Computed values

With r2SCAN + T-matrix and Boltzmann transport, we obtain for an Y-on-Si substitution (Y_{Si}) in 4H-silicon carbide (space group P63mc) (4H, site Si_k, charge 0, 2S = 1, n_def = 1 × 10²⁰ cm⁻³, directional avg.) (remark: this method missed its lab check; leaves out scattering by the defect's spin or reorientation; rough, as its electronic state depends on the k-points) a κ_ph at T = 200 K of 197 W/m-K, a κ_ph at T = 400 K of 109 W/m-K and a κ_ph at T = 600 K of 79.3 W/m-K.